Calculated properties

According to r2SCAN+U, Cr(SeO3)F (P-1, No. 2) has an energy separation to the next valence band of the same spin of 0.01 eV.
At the r2SCAN+U level, Ca2FeSbO6 (P21/m, No. 11) shows an energy separation to the next valence band of the same spin of 0.00 eV.
According to r2SCAN+U, RhMoO4 (I41md) has an energy separation to the next valence band of the same spin of 0.19 eV.
At the r2SCAN+U level, lithium vanadyl silicate (P4/nmm, No. 129) shows an energy separation to the next valence band of the same spin of 0.00 eV.
According to DFT (r2SCAN), Li3BaCrN3 (R-3, No. 148) has an energy separation to the next valence band of the same spin of 0.02 eV.
According to r2SCAN+U, Li2CoF4 (C2/m, No. 12) has an energy separation to the next valence band of the same spin of 0.06 eV.
At the DFT (r2SCAN) level, Ra2CuAmO6 (I4/mmm, No. 139) shows an energy separation to the next valence band of the same spin of 0.03 eV.
According to r2SCAN+U+rVV10, NpVI6 (P-31m, No. 162) has an energy separation to the next valence band of the same spin of 0.00 eV.
According to DFT (r2SCAN), BaLa2CuO5 (I4/mcm, No. 140) has an energy separation to the next valence band of the same spin of 0.25 eV.
At the r2SCAN+U level, Mn11Ta4O21 (P-3c1, No. 165) shows an energy separation to the next valence band of the same spin of 0.05 eV.
According to r2SCAN+rVV10, C7H9CuNO7P2 (P-1, No. 2) has an energy separation to the next valence band of the same spin of 0.05 eV.
At the r2SCAN+rVV10 level, Cs2OsBr2F4 (Fmmm, No. 69) shows an energy separation to the next valence band of the same spin of 0.53 eV.
According to r2SCAN+U, CaCrP2O7 (P21/c, No. 14) has an energy separation to the next valence band of the same spin of 0.00 eV.
According to r2SCAN+U, Mg2FeSbO6 (R3, No. 146) has an energy separation to the next valence band of the same spin of 0.02 eV.
According to r2SCAN+rVV10, CrSeS (P63mc, No. 186) has an energy separation to the next valence band of the same spin of 0.03 eV.
At the DFT (r2SCAN) level, Cu3O2F2 (P21/c) shows an energy separation to the next valence band of the same spin of 0.00 eV.
At the DFT (r2SCAN) level, BaGeReO6 (P312, No. 149) shows an energy separation to the next valence band of the same spin of 2.25 eV.
According to DFT (r2SCAN), Y4CoSe3 (P2/c, No. 13) has an energy separation to the next valence band of the same spin of 0.00 eV.
At the DFT (r2SCAN) level, MgCrN2 (P63/mmc, No. 194) shows an energy separation to the next valence band of the same spin of 0.05 eV.
According to DFT (r2SCAN), KIrAsO6 (P312, No. 149) has an energy separation to the next valence band of the same spin of 0.14 eV.
According to DFT (r2SCAN), Ca2MnN3 (C2/c) has an energy separation to the next valence band of the same spin of 0.00 eV.
According to DFT (r2SCAN), Ca13Nb3Si8O36 (P1, No. 1) has an energy separation to the next valence band of the same spin of 2.25 eV and an absolute energy difference between the majority- and minority-spin VBMs of 2.27 eV.
At the DFT (r2SCAN) level, Rb2CmF6 (P-62m, No. 189) shows an energy separation to the next valence band of the same spin of 0.00 eV and an absolute energy difference between the majority- and minority-spin VBMs of 0.22 eV.
At the r2SCAN+rVV10 level, Rb2NpCl2F4 (C2/m, No. 12) shows an energy separation to the next valence band of the same spin of 0.13 eV and an absolute energy difference between the majority- and minority-spin VBMs of 1.99 eV.
At the r2SCAN+U level, LiSrCeCl6 (P-31c, No. 163) shows an energy separation to the next valence band of the same spin of 0.00 eV and an absolute energy difference between the majority- and minority-spin VBMs of 2.06 eV.
According to DFT (r2SCAN), NaThCoH6 (F-43m, No. 216) has an energy separation to the next valence band of the same spin of 0.14 eV.
At the DFT (r2SCAN) level, Cs2Np2O7 (C2/m) shows an energy separation to the next valence band of the same spin of 0.51 eV.
According to r2SCAN+U, CaUO3 (Pmma, No. 51) has an energy separation to the next valence band of the same spin of 0.00 eV.
At the r2SCAN+U+rVV10 level, K2MnSnBr6 (R-3, No. 148) shows an energy separation to the next valence band of the same spin of 0.24 eV.
At the r2SCAN+U level, AgNiO(AsO4) (P-1, No. 2) shows an energy separation to the next valence band of the same spin of 0.12 eV.
At the DFT (r2SCAN) level, CmO(OH) (P21/m) shows an energy separation to the next valence band of the same spin of 0.09 eV.
According to r2SCAN+U, CaFe3O5 (Cmcm, No. 63) has an energy separation to the next valence band of the same spin of 0.00 eV.